First-principles data

amorphous InGaZnO4 (cooled at 3 K/ps), O atom (bonded to 1 In, 1 Ga and 2 Zn; 3.71 Å from the defect) at interstitial H (charge +1; as a hydroxyl; nearest metals Ga at 2.3 Å, Ga at 2.6 Å, In at 2.8 Å, In at 3.1 Å and In at 3.1 Å) by HSE06 on r2SCAN geometries (remark: such values missed their lab check; a learned potential made the glass) → C_Q(¹⁷O) 4.99 MHz